Simulation summary

Calculations on gaseous O3 (name: ozone) with r²SCAN-D4//ωB97X-D3(BJ) (remark: not checked against measurements; DFT may falsely share the charge between the ion's pieces) yield an adiabatic ionization energy (the cation is much stretched) of 11.96 eV.